Within DFT (r2SCAN), tetragonal RhRuTiSc [P4mm] is found to have a shortest Ti–Ru bond length of 2.63 angstrom, a shortest Ti–Rh bond length of 2.70 angstrom and a shortest Sc–Rh bond length of 2.77 angstrom.
orthorhombic RbO4 [Cmce] was studied in DFT (r2SCAN), where its dNN(O–O) equals 1.27 angstrom and its shortest Rb–O bond length equals 2.98 angstrom.
Within DFT (r2SCAN), Ca2CePuN4 [P2/m] is found to have a shortest Pu–N bond length of 2.36 angstrom, a shortest Ce–N bond length of 2.40 angstrom and a shortest Ca–N bond length of 2.56 angstrom.
Within r2SCAN+U, Ba2LaFe3O8 [P4/mmm] is found to have a shortest Fe–O bond length of 1.83 angstrom, a shortest La–O bond length of 2.51 angstrom and a shortest Ba–O bond length of 2.75 angstrom.
Within r2SCAN+U, monoclinic CrSr2NaF8 [P2_1/c] is found to have a shortest Cr–F bond length of 1.89 angstrom, a shortest Na–F bond length of 2.22 angstrom and a shortest Sr–F bond length of 2.40 angstrom.
Within DFT (r2SCAN), rhombohedral Ca3CdC4O12 [R32] is found to have a shortest C–O bond length of 1.27 angstrom, a shortest Ca–O bond length of 2.32 angstrom and a shortest Cd–O bond length of 2.42 angstrom.
Within DFT (r2SCAN), tetragonal ZnFe3Mn2 [P4/mmm] is found to have a dNN(Fe–Fe) of 2.58 angstrom, a dNN(Mn–Mn) of 2.58 angstrom and a dNN(Zn–Zn) of 2.58 angstrom.
Within DFT (r2SCAN), orthorhombic Sn6Rh6Sr [Immm] is found to have a shortest Rh–Sn bond length of 2.69 angstrom, a dNN(Sn–Sn) of 2.80 angstrom and a shortest Sr–Sn bond length of 2.97 angstrom.
Within DFT (r2SCAN), tetragonal PtK4O4 [I4/m] is found to have a shortest Pt–O bond length of 1.94 angstrom and a shortest K–O bond length of 2.58 angstrom.
monoclinic TlKRb2Br4 [P2/m] was studied in r2SCAN+rVV10, where its shortest K–Br bond length equals 3.29 angstrom, its shortest Tl–Br bond length equals 3.32 angstrom and its shortest Rb–Br bond length equals 3.39 angstrom.
Sc7CBr12 [R3] was studied in r2SCAN+rVV10, where its shortest Sc–C bond length equals 2.26 angstrom and its shortest Sc–Br bond length equals 2.64 angstrom.
cubic Sc2AgSe4 [Fd-3m] was studied in r2SCAN+rVV10, where its shortest Ag–Se bond length equals 2.57 angstrom and its shortest Sc–Se bond length equals 2.69 angstrom.